Computed values

Mg2Pd8P (space group P4/mmm, #123), (100) face by DFT (r2SCAN) → surface formation energy 1.56 J/m^2
rhombohedral NiCl2(0001) on a trigonal MgCl2(0001) substrate by r2SCAN+rVV10 → work per unit area to separate the interface into two free surfaces 0.211 J/m^2, minimum atom–atom distance between film and substrate 3.70 Å, interface dipole 0.00452 eV
K on an InGaAs2(001) substrate by r2SCAN with HSE06 band edges (remark: this method failed a lab check: a barrier's change between two contacts on one III–V crystal; this method failed a lab check: a barrier's change between two nitrides or other such compounds on Si or Ge) → n-type SBH -0.192 eV, p-type SBH 0.711 eV
tetragonal BiOF(001)/orthorhombic Bi2SiO5(100) stack by r2SCAN+rVV10 with HSE06 band edges → valence band offset ΔEv (positive if lower in Bi2SiO5) -0.0656 eV, conduction band offset ΔEc (positive if lower in Bi2SiO5) 0.400 eV
cubic SrF2(111) on a monoclinic AlNbO4(001) substrate by r2SCAN+rVV10 → work per unit area to separate the interface into two free surfaces 0.713 J/m^2, minimum atom–atom distance between film and substrate 1.84 Å, interface dipole -0.903 eV
tetragonal V5Si3(100) on a rock-salt MgO(100) substrate by r2SCAN+rVV10 (remark: this method failed a lab check: work of separation) → work per unit area to separate the interface into two free surfaces 1.10 J/m^2
cubic Fe(100) on a cubic ScF3(100) substrate, lattice match 2 by r2SCAN+rVV10 → minimum atom–atom distance between film and substrate 2.04 Å, interface dipole -1.02 eV
cubic KMgF3(100)/hexagonal K3P(0001) stack by r2SCAN+rVV10 with HSE06 band edges → valence band offset ΔEv (positive if lower in K3P) -6.53 eV, conduction band offset ΔEc (positive if lower in K3P) 2.40 eV
PbFCl-type NdOCl(001)/chalcopyrite MgGeP2(001) stack by r2SCAN+rVV10 with HSE06 band edges (remark: 4f levels left out) → valence band offset ΔEv (positive if lower in MgGeP2) -2.69 eV, conduction band offset ΔEc (positive if lower in MgGeP2) 1.16 eV
P63mc InN(11-20) on Amm2 BaTiO3(010) by r2SCAN+rVV10 with HSE06 band edges → valence band offset ΔEv (positive if lower in BaTiO3) 1.68 eV, conduction band offset ΔEc (positive if lower in BaTiO3) -1.15 eV
LaRuSiF (space group P4/nmm, #129) by DFT (r2SCAN) → V/N 17.8 Å³/atom
cubic BaO(100)/mullite-type Bi2Al4O9(001) stack by r2SCAN+rVV10 with HSE06 band edges → valence band offset ΔEv (positive if lower in Bi2Al4O9) 0.0815 eV, conduction band offset ΔEc (positive if lower in Bi2Al4O9) -0.551 eV
cubic CaSe(100)/cubic PbS(100) stack, lattice match 2 by r2SCAN+rVV10 with HSE06 band edges → valence band offset ΔEv (positive if lower in PbS) -0.804 eV, conduction band offset ΔEc (positive if lower in PbS) 1.60 eV
hexagonal MoC(11-20) on a tetragonal NbPd3(112) substrate by r2SCAN+rVV10 → work per unit area to separate the interface into two free surfaces 4.72 J/m^2, minimum atom–atom distance between film and substrate 2.24 Å, V_CPD -0.676 eV
amorphous AlSmO3 on GaN by dielectric-dependent PBE0 (remark: a learned potential made the glass; 4f levels left out) → computed Eg,ins 6.23 eV
F-43m CdTe(111)B on R-3c Al2O3(0001), fit 2 by r2SCAN+rVV10 → work per unit area to separate the interface into two free surfaces 1.08 J/m^2, minimum atom–atom distance between film and substrate 2.26 Å, interface dipole -1.03 eV
hexagonal ZnO(0001)A on a hexagonal WS2(0001) substrate by r2SCAN+rVV10 → work per unit area to separate the interface into two free surfaces 0.585 J/m^2, minimum atom–atom distance between film and substrate 2.59 Å, interface dipole 0.517 eV
cubic BaNbO3(110) on a tetragonal Nb3Si2(110) substrate by r2SCAN+rVV10 → work per unit area to separate the interface into two free surfaces 2.09 J/m^2, minimum atom–atom distance between film and substrate 1.68 Å, V_CPD -1.52 eV
Ni(001) in contact with olivine-type BeAl2O4(100) by r2SCAN+rVV10 with HSE06 band edges → n-type SBH 4.79 eV
Ti9Re7Ni2 (space group P-31m, #162) by DFT (r2SCAN) → net magnetic moment μ 0.00 Bohr magnetons per atom
Fe2Co3B2 (space group I4_1/amd, #141) by DFT (r2SCAN) → V/N 9.6 Å³/atom
orthorhombic Pd2B(010) on a trirutile MgSb2O6(100) substrate by r2SCAN+rVV10 → minimum atom–atom distance between film and substrate 1.32 Å, interface dipole -1.83 eV
In0.0625Ga0.9375N/AlN on Al0.875Ga0.125N(0001) by HSE06+SOC → conduction band offset ΔEc (positive if lower in In0.0625Ga0.9375N) 1.63 eV, computed energy gap of In0.0625Ga0.9375N 3.00 eV, computed energy gap of AlN 5.57 eV
Fm-3m LiI(100) on F-43m InAs(100) by r2SCAN+rVV10 with HSE06 band edges → valence band offset ΔEv (positive if lower in InAs) -1.70 eV, conduction band offset ΔEc (positive if lower in InAs) 2.97 eV